Simulation summary

Q: What does DFT (LDA) give for the WPt₂(0 1 0) surface (Immm) (t_film = 5.9 Å)?
A: The vacuum work function is 5.37 eV.

Measurements on YbB6 (Pm-3m) find a work function of 3.13 eV (thermionic).
Task: estimate the DFT-r2SCAN result for the YbB₆(1 1 0) surface (Pm-3m) (t_film = 8.7 Å).
Answer: vacuum work function 5.26 eV